| crystal | theory | result |
|---|---|---|
| Σ17(410) copper grain boundary with sulfur segregated to interstitial site 2 | PET-MAD (a learned potential) | segregation energy per defect -0.927 eV; boundary energy 0.393 J/m²; excess volume 0.910 Å |
| Σ3(111) tungsten grain boundary with hydrogen segregated to interstitial site 1 | PET-MAD (a learned potential, grain ang: 18, relaxed ang: 13) | segregation energy per defect -0.963 eV; excess volume 0.401 Å |
| Σ5(210) grain boundary in Ir with B at interstitial site 1 and P at interstitial site 2 (2-fold supercell) | PET-MAD (a learned potential) | segregation energy per defect -1.42 eV; boundary energy 0.00551 J/m²; excess volume 0.796 Å |
| a Σ5 twist (100) grain boundary in W with N in hole 2 | r2SCAN meta-GGA | segregation energy per defect -3.48 eV; boundary energy 1.94 J/m²; excess volume 0.316 Å; specific resistance 1.848 fΩ m² |
| 3-fold supercell of the Σ3(112) tungsten grain boundary with phosphorus in interstice 1 and sulfur replacing the host atom at the spacious site | PET-MAD (a learned potential) | segregation energy per defect -1.28 eV; excess volume 0.750 Å |
| Σ11(332) copper grain boundary containing interstitial carbon at position 1 in a 2-fold supercell | r²SCAN (on a learned potential's structure, coarse mesh) | segregation energy per defect -1.03 eV |
| Mo Σ3(111) grain boundary with a vacancy at the loose site | r2SCAN meta-GGA | segregation energy per defect -3.01 eV; excess volume 0.274 Å |
| (10-12) Ru GB with O solute in interstitial void 1 | PET-MAD (a learned potential, grain ang: 18, relaxed ang: 13) | segregation energy per defect -1.70 eV; boundary energy -0.848 J/m²; excess volume 0.496 Å |
| Ir Σ19(331) GB + N (interstitial, site 1) | r2SCAN meta-GGA | segregation energy per defect -1.33 eV; boundary energy 0.105 J/m²; excess volume 0.815 Å; specific resistance 0.7632 fΩ m² |
| Mo Σ9(114) GB with both interstitial O (site 3) and substitutional O (large-volume site) | PET-MAD (a learned potential) | segregation energy per defect -1.78 eV; excess volume 1.20 Å |
| (11-22) Ru GB with C solute in interstitial void 2 | PET-MAD (a learned potential) | segregation energy per defect -0.0348 eV; excess volume 0.343 Å |
| Cu Σ9(114) GB with interstitial Si at site 1 and substitutional Si at the compressed site | PET-MAD (a learned potential) | segregation energy per defect 0.481 eV; boundary energy 1.25 J/m²; excess volume 1.16 Å |